{"formula": "the gas-phase dissociative electron attachment e⁻ + Mg(NH2)(NHtBu) → Mg(NH2) + NHtBu⁻", "xc": "CCSD(T)//ωB97X-D3(BJ)", "remark": "not checked against measurements", "thermodynamic threshold (T = 0 K) [eV]": 2.61}
{"formula": "gas-phase ion-pair formation e⁻ + Pt(OH)(acac) → Pt(acac)⁺ + OH⁻ + e⁻", "case": "acac: acetylacetonato", "xc": "PBE0-D3(BJ)//ωB97X-D3(BJ)", "remark": "not checked against measurements", "thermodynamic threshold (T = 0 K) [eV]": 8.93}
{"formula": "gas-phase dissociative electron attachment e⁻ + Co(MeCp)H → Co(MeCp) + H⁻", "xc": "CCSD(T)//ωB97X-D3(BJ)", "remark": "not checked against measurements", "thermodynamic threshold (T = 0 K) [eV]": 2.27}
{"formula": "gas-phase dissociative electron attachment e⁻ + AsMe2(NiPr2) → AsMe(NiPr2) + CH3⁻", "xc": "PBE0-D3(BJ)//ωB97X-D3(BJ)", "remark": "not checked against measurements", "thermodynamic threshold (T = 0 K) [eV]": 2.63}
{"formula": "reaction Co(CO)2(NO)(PH3)(g) + e⁻ → Co(CO)2(NO)(g) + PH3⁺(g) + 2e⁻", "xc": "CCSD(T)//ωB97X-D3(BJ)", "remark": "not checked against measurements; some of this molecule's thresholds have a large triples correction", "thermodynamic threshold (T = 0 K) [eV]": 11.36}
{"formula": "gas-phase dissociative ionization e⁻ + LaCl3(NCMe) → LaCl3 + MeCN⁺ + 2 e⁻", "case": "NCMe: acetonitrile", "xc": "CCSD(T)//ωB97X-D3(BJ)", "remark": "not checked against measurements", "thermodynamic threshold (T = 0 K) [eV]": 13.29}
{"formula": "gas-phase dissociative electron attachment e⁻ + YCl2(NMe2) → YCl2⁻ + NMe2", "xc": "B2GP-PLYP-D3(BJ)//ωB97X-D3(BJ)", "remark": "not checked against measurements", "thermodynamic threshold (T = 0 K) [eV]": 2.27}
{"formula": "reaction Cr(CO)5(PH3)(g) + e⁻ → Cr(CO)5(g) + PH3⁺(g) + 2e⁻", "xc": "r2SCAN-D4//ωB97X-D3(BJ)", "remark": "not checked against measurements", "thermodynamic threshold (T = 0 K) [eV]": 11.22}